Simulation summary

With HSEsol, we obtain for Ca<sub>2</sub>Al<sub>2</sub>S<sub>2</sub>Se<sub>3</sub> (P-3m1, trigonal) a calculated band gap of 2.0 eV.